- tricarbonyl(1,3-cyclohexadiene)ruthenium adsorbed on Mo(110), with half a layer of O in threefold hollows (2×1), non-dissociative adsorption, θ = 0.89 nm⁻²: rev-vdW-DF2 (remark: at best metastable, as a reacted form is lower in r2SCAN+rVV10) shortest bond from adsorbate C to surface Mo 2.17 Å